## MeOH adsorbed on fluorinated anatase TiO2(001), with 4.7 terminal F per nm², coverage 0.78 × 10¹⁴ cm⁻², molecular state
r2SCAN+rVV10 results
remark: the real surface's reconstruction is left out
Bader charge on the adsorbate (net, positive for electron loss): 0.12 e
ΔE_vac on adsorption: -0.92 eV

## additional Br atom in a-Ta36Si14N50, in one cell, at the highest saddle of the easiest endless path, with nearby atoms Si 2.30, Ta 2.48, N 2.53, Ta 2.60, N 2.63, Ta 2.70, Ta 3.01 Å away, without zero-point energy
r²SCAN results
remark: not checked against measurements; a most stable site has a host atom moved to another place, and a lower one may have been missed; for H in metallic glasses such barriers are mostly above the measured ones; a learned potential made the glass
diffusion activation energy: 4.67 eV

## OH-covered a-SiO2 with 4.1 OH nm⁻², reaction O-H* + O-TiI3* → (O)2TiI2* + HI (later ligand exchange; following O-H* + TiI4 → O-TiI3* + HI; the grafted Ti is bonded to one O and one OH of the surface), lateral cell area of 1.45 nm²
transition-state theory on ωB97M-V//r2SCAN+rVV10 results
remark: r2SCAN+rVV10 missed its lab check on barriers; one patch of a glass that a learned potential made
log10 k (k in s⁻¹) at 100 °C: 4.6
log10 k (k in s⁻¹) at 200 °C: 6.2
log10 k (k in s⁻¹) at 300 °C: 7.2
log10 k (k in s⁻¹) at 400 °C: 7.9

## amorphous InGaZnO4 of low density (4.75 g/cm³), H atom (of a hydroxyl; nearest O at 0.994 and 3.28 Å; its O has Ga at 1.91 Å (which has 4 O), Zn at 1.93 Å (3 O); H at 1.54 Å) at two interstitial H from a split H2 (charge 0; as one H on metal and a hydroxyl; the metals nearest to either H are Zn at 1.6 Å, Ga at 2.5 Å, Zn at 2.5 Å, Ga at 3.2 Å and In at 3.7 Å)
LAK on r2SCAN geometries results
remark: such values missed their lab check, which had only other elements; a learned potential made the glass
²H quadrupole coupling constant C_Q: 0.216 MHz
quadrupolar asymmetry parameter ηQ: 0.07